First-principles data

SiH3SiH2SiH2 adsorbate on delta-Ni2Si(100) indexed with b < a < c, Ni termination, precovered with Si at 13.4 nm⁻², in-plane cell area 1.05 nm²
functional: rev-vdW-DF2
remark: this method missed its lab check on clean surfaces; the surface itself rearranges
formation energy (against SiH4(g) and H2(g)): -1.13 eV

CHOH adsorbed on HfN(100) exposing both Hf and N atoms
functional: RPBE//rev-vdW-DF2
remark: the same calculation in rev-vdW-DF2 missed its lab check
formation energy (against CH4(g), H2O(g) and H2(g)): 2.52 eV

(ethylcyclopentadienyl)(cyclo[CH2CH2CHCHCH2CHCHCH])Ir fragment on Ir(100)
functional: RPBE//rev-vdW-DF2
remark: the same calculation in rev-vdW-DF2 missed its lab check; an adsorbate's ring lies on the surface, and has nearly left its metal
formation energy (against Ir(s), CH4(g) and H2(g)): 16.78 eV

vacant Al site near the interface of Si3N4 on both polar faces of Al0.25Ga0.75N, 3.2 Å into the Al0.25Ga0.75N from interface 1, the metal face, (0001), of Al0.25Ga0.75N against Si3N4, at a site bonded to 4 N, Fermi level at the VBM of Al0.25Ga0.75N, against fcc Al
functional: r2SCAN
remark: one site in one model; the defect moves or rebonds away from this site; not checked against measurements
formation energy (charge -1): 10.00 eV
formation energy (charge -2): 11.36 eV

NH2NH adsorbed on N(CH3)2-precovered Mo(110) with 4.5 N(CH3)2 per nm², in-plane cell area 1.12 nm²
functional: optB88-vdW//rev-vdW-DF2
remark: the same calculation in rev-vdW-DF2 missed its lab check on clean surfaces; the layer rearranges into a higher form than its reference, and a lower one may exist
formation energy (against NH3(g) and H2(g)): 0.47 eV
change in adsorption energy from the clean surface (positive if weaker): 0.87 eV

Ga vacancy point defect near the junction of GaN(0001) and Al0.5Ga0.5N lattice-coherent with it in the plane, 4.1 Å into the Al0.5Ga0.5N from interface 1, the Ga face, (0001), of GaN against Al0.5Ga0.5N, at a site bonded to 4 N, Fermi level at the VBM of GaN, against α-Ga
functional: HSE06
remark: one site in one model; the defect moves or rebonds away from this site; not converged with the cell's size; a hybrid's energy for a metal is a doubtful reference; not checked against measurements
formation energy (charge +4): 5.73 eV

near-interface H interstitial in HfO2/Ge(001), 0.4 Å into the Ge from interface 2, the lower (001) face of Ge against HfO2, bonded to 1 O at charge +1, bonded to 1 O at charge -1, Fermi level at the VBM of Ge, against H2 molecules
functional: HSE06
remark: one site in one model; its depth differs with its charge; not checked against measurements
formation energy (charge +1): -1.14 eV

RhO(CH2CHCHCH2) adsorbed on the Rh (100) facet
functional: optB88-vdW//rev-vdW-DF2
remark: the same calculation in rev-vdW-DF2 missed its lab check
formation energy (against Rh(s), CH4(g), H2O(g) and H2(g)): 3.21 eV

H adatom on Si-terminated IrSi(011) (b < a < c setting) with 8.9 CH3 nm⁻² preadsorbed, in-plane cell area 1.57 nm²
functional: rev-vdW-DF2
remark: this method missed its lab check on clean surfaces; the layer has a lower arrangement that the search missed
formation energy (against H2(g)): -0.62 eV
change in adsorption energy from the clean surface (positive if weaker): -0.26 eV

Ni(CH2CHCH2)(CH2CHCH) adsorbed on Ni/Si-terminated NiSi(010) (axes b < a < c)
functional: RPBE//rev-vdW-DF2
remark: the same calculation in rev-vdW-DF2 missed its lab check
formation energy (against Ni(s), CH4(g) and H2(g)): 6.37 eV

interstitial F in amorphous Ga-Zn oxide (Ga:Zn = 1:5), at a site where it rests at charge -1 as a fluoride ion, with F bonded to Ga at 2.00 Å, Zn at 2.04 Å, Zn at 2.30 Å, Fermi level at the conduction band minimum, against ½F2
functional: r2SCAN
remark: a learned potential made the glass; not checked against measurements; one site in one model
formation energy (charge -1): -3.58 eV

Cl on O's site in amorphous In-Ga oxide (In:Ga = 1:5), at an O site originally bonded to Ga at 1.83 Å, Ga at 1.95 Å, Ga at 1.95 Å, Fermi level at the conduction band minimum, against ½Cl2 and ½O2
functional: DD-PBE0
remark: a learned potential made the glass; not checked against measurements; one site in one model; includes a lasting rearrangement of the glass
formation energy (charge +1): 2.48 eV

atomic H adsorbed on Si-terminated MnP-type RhSi(011) (axes b < a < c) precovered with 12.6 H per nm², in-plane cell area 1.58 nm²
functional: RPBE//rev-vdW-DF2
remark: the same calculation in rev-vdW-DF2 missed its lab check on clean surfaces
formation energy (against H2(g)): 0.26 eV
change in adsorption energy from the clean surface (positive if weaker): 0.48 eV

adsorbed SiIN(CH3)2 on Si-terminated Mo5Si3(110)
functional: optB88-vdW//rev-vdW-DF2
remark: the same calculation in rev-vdW-DF2 missed its lab check
formation energy (against CH4(g), NH3(g), SiH4(g), HI(g) and H2(g)): -0.72 eV

interstitial O in non-crystalline In-Ga oxide of metal ratio In:Ga = 2:1, at a site where it rests at charge 0 as a peroxide ion, with O bonded to Ga at 2.14 Å, In at 2.24 Å, In at 2.44 Å, and O bonded to Ga at 2.05 Å, In at 2.23 Å, In at 2.40 Å, In at 2.63 Å, Fermi level at the conduction band minimum, against ½O2
functional: HSE06 (relaxed in HSE06)
remark: a learned potential made the glass; not checked against measurements, and a related check on crystals missed; one site in one model; a lower form of another sort isn't counted
formation energy (charge -1): 0.16 eV

HCO on the Ru(0001) surface at a 2,4-dimethylpentadienyl precoverage of 1.3 nm⁻², 1.59 nm² cell, dmpd: 2,4-dimethylpentadienyl
functional: RPBE//rev-vdW-DF2
remark: the same calculation in rev-vdW-DF2 missed its lab check on clean surfaces; an adsorbed state may be short-lived
formation energy (against CH4(g), H2O(g) and H2(g)): 1.75 eV

Cu-on-Ga substitutional defect near the amorphous Al2O3/amorphous InGa3Zn2O8 heterointerface, 0.4 Å into the amorphous InGa3Zn2O8 from interface 1, at a site bonded to 4 O, Fermi level at the VBM of amorphous InGa3Zn2O8, against fcc Cu and α-Ga
functional: HSE06
remark: one site in one model; includes a wider rearrangement of the stack; not converged with the cell's size; an unsure charge correction; a broken-symmetry spin state; its depth differs with its charge; a hybrid's energy for a metal is a doubtful reference; not checked against measurements
formation energy (charge +4): -0.84 eV

Al(N(CH3)2)2 adsorbed on Al/Cu-terminated η2-CuAl(001) (axes b < c < a)
functional: RPBE//rev-vdW-DF2
remark: the same calculation in rev-vdW-DF2 missed its lab check
formation energy (against Al(s), CH4(g), NH3(g) and H2(g)): 3.20 eV

Al(CH3CH(CH2)CH3)(iPr-amd) adsorbed on Al/Cu-terminated θ-CuAl2(101), iPr-amd: N,N'-diisopropylacetamidinate
functional: rev-vdW-DF2
remark: this method missed its lab check
formation energy (against Al(s), CH4(g), NH3(g) and H2(g)): 6.68 eV

an O vacancy near the interface of HfO2 on Ga-terminated GaAs(001), 4.4 Å into the amorphous HfO2 from interface 2, the lower cation-terminated (001) face of GaAs against HfO2, at a site bonded to 3 Hf, Fermi level at the VBM of GaAs, against O2 molecules
functional: r2SCAN
remark: one site in one model; not checked against measurements
formation energy (charge +1): 5.08 eV
formation energy (charge 0): 6.61 eV

SiHI2 adsorbed on the mixed cobalt/silicon-terminated (100) face of CoSi already covered with 8.5 chlorine atoms per square nanometer, in-plane cell area 1.17 nm²
functional: r2SCAN+rVV10//rev-vdW-DF2
remark: the same calculation in rev-vdW-DF2 missed its lab check on clean surfaces; the surface itself rearranges; the layer rearranges into a higher form than its reference, and a lower one may exist; the slab's lower magnetic state isn't used
formation energy (against HI(g), SiH4(g) and H2(g)): -0.51 eV
change in adsorption energy from the clean surface (positive if weaker): 3.62 eV

V_O in a-In-W-O (In:W = 5:1), mean of 3 O sites each with 2 In nearest neighbours, E_F = E_CBM, ½O2 reference
functional: HSE06
remark: a learned potential made the glass; not checked against measurements; single trapped electrons weren't searched, and may be lower in hybrids
formation energy (charge +2): 3.07 eV

interstitial O near the interface of amorphous HfO2 on amorphous InGaZnO4, 0.7 Å into the amorphous InGaZnO4 from interface 1, bonded to 1 In + 1 O at charge +1, bonded to 1 Ga + 1 In + 1 Zn at charge -2, Fermi level at the VBM of amorphous InGaZnO4, against O2 molecules
functional: r2SCAN
remark: one site in one model; the defect moves or rebonds away from this site; its depth differs with its charge; not checked against measurements
formation energy (charge -1): 2.42 eV

interstitial O atom close to the interface between SiO2 and Si(001) (model no. 2), 8.2 Å into the Si from interface 2, bonded to 2 Si at charge 0, Fermi level at the VBM of Si, against O2 molecules
functional: r2SCAN
remark: one site in one model; not checked against measurements
formation energy (charge 0): -2.89 eV